DFT results

H at the Σ3 (112)[1-10] symmetric tilt grain boundary in fcc Ir, interstitial, 5.52 solute atoms per nm² / PBEsol + Landauer transport (remark: the same calculation in r2SCAN missed its lab check on pure metals' clean boundaries; may not be converged) / specific resistance added to the clean boundary's: -0.055 fΩ m² / specific resistance: 0.508 fΩ m² / mean electron reflection probability: 50.6 % / Landauer conductance per area: 0.9945 ×10¹⁵ S/m²
intergranular B in bcc W (Σ19 (116)[1-10] symmetric tilt boundary), interstitial solute, N/A = 3.23 nm⁻² / PBEsol+SOC + Landauer transport (remark: the same calculation in r2SCAN missed its lab check on pure metals' clean boundaries; the functionals differ widely on the added resistance; may not be converged) / specific resistance added to the clean boundary's: -0.010 fΩ m² / specific resistance: 1.41 fΩ m² / mean electron reflection probability: 53.4 % / Landauer conductance per area: 0.3785 ×10¹⁵ S/m²
tantalum on the Al sublattice at the Σ3 (111)[1-10] symmetric tilt grain boundary in NiAl with the CsCl structure, areal solute density 7.04 atoms/nm² / r²SCAN + Landauer transport (remark: this method missed its lab check on pure metals' clean boundaries; may not be converged) / specific resistance added to the clean boundary's: 1.91 fΩ m² / specific resistance: 2.61 fΩ m² / mean electron reflection probability: 73.8 % / Landauer conductance per area: 0.2827 ×10¹⁵ S/m²
Si-decorated Σ13 [001](510) symmetrical tilt boundary in fcc copper, occupying Cu lattice sites, 1.02 solutes per nm² / PBEsol + Landauer transport (remark: the same calculation in r2SCAN missed its lab check on pure metals' clean boundaries; may not be converged) / specific resistance added to the clean boundary's: 0.046 fΩ m² / specific resistance: 0.158 fΩ m² / mean electron reflection probability: 15.2 % / Landauer conductance per area: 0.9613 ×10¹⁵ S/m²